Computed values

[HSE] indium gallium aluminum nitride InGaAl3N5 in Imm2, In_Al[0] (site 1 of 3), 50-atom cell: average nearest-neighbor outward relaxation at the defect site = 0.215 angstrom, max. displacement of host atoms = 0.230 angstrom
[PET-OMAD-S (machine-learned potential)] Ta2BP in P6_3/mmc: second-order elastic constant C44 = 199.5 GPa, Hill-averaged Poisson ratio = 0.235, longitudinal sound velocity v_l (polycrystalline) = 5.742 km/s, polycrystalline transverse sound velocity = 3.379 km/s, elastic Debye temperature θ_D = 465.1 K
[r²SCAN] hafnium niobium nitride HfNb4N5 in I4/m, (100) surface plane, 10.5 Å film: mean NN distance = 2.123 angstrom, film thickness measured between the outermost atomic centers = 9.884 angstrom, minimum distance between any two atoms = 2.050 angstrom
[HSEsol] Ta2Mo intermetallic in C2/m, (100) surface plane, 12.0 Å film (remark: doubtful: it includes the strain energy of another functional's geometry): surface energy γ = 3.49 J/m²
[MACE-MPA-0 (machine-learned potential)] MnSn intermetallic in P6/mmm, (10-11) surface plane, 4.2 Å film: surface energy γ = 1.20 J/m²
[r²SCAN] CuRb5O2Te in P4/mmm: average volume per atom = 32.9 A^3/atom
[r²SCAN] La6P5S in C2/m, Y_La (site 2 of 2), 1 in 18: substitutional energy = 0.12 eV
[r²SCAN] CrB-type NbB, Pd_Nb, 1 in 14: substitutional energy = 2.67 eV
[r²SCAN+SOC] lanthanum antimonide La3Sb in Pm-3m, N_i[0], 32-atom cell: density of states within about 0.4 eV of the Fermi energy = 1.118 states/eV per atom
[SG4] yttrium cobalt germanide YCo2Ge2 in Cmme, Al_Co (5-fold site), 1 in 12: density of states within about 0.4 eV of the Fermi energy = 0.683 states/eV per atom
[r²SCAN+D4] sodium silver chloride Na2AgCl3 in I4/mmm, O_i[0], 30-atom cell, from the pure elements (remark: doubtful: it includes the strain energy of another functional's geometry): formation energy = 1.23 eV
[MACE-MPA-0 (machine-learned potential)] ordered Ta0.2Nb0.8C in R-3m, v_Nb[0] (site 2 of 2), 40-atom cell, from the pure elements: formation energy = 4.71 eV